* ScNiZn [Cmcm]: r2SCAN+rVV10 formation energy -0.48 eV atom⁻¹
* PrAl2Si2 [P-3m1]: r2SCAN formation energy -0.43 eV atom⁻¹
* KSn3Te4 [Cmmm]: r2SCAN+rVV10 formation energy -0.44 eV atom⁻¹
* CuMg2InSe4 [I-42m]: HSE06 formation energy -0.99 eV atom⁻¹
* CaGe4O9 [P321]: r2SCAN formation energy -2.03 eV atom⁻¹
* Dy3Ni3Cu [Cmcm]: r2SCAN formation energy -0.40 eV atom⁻¹
* NaPm3Se4 [Pm-3m]: r2SCAN+rVV10 formation energy -2.07 eV atom⁻¹
* BaB4O7 [Pnma]: r2SCAN formation energy -2.81 eV atom⁻¹
* CaMnTeO6 [P312]: r2SCAN+U formation energy -2.05 eV atom⁻¹
* Ge2SiAs3 [C2/m]: optB86b-vdW formation energy -0.04 eV atom⁻¹
* La8BiSc7O24 [P-1]: HSE06 formation energy -3.48 eV atom⁻¹
* Pd8Sn [I4/mmm]: r2SCAN formation energy -0.24 eV atom⁻¹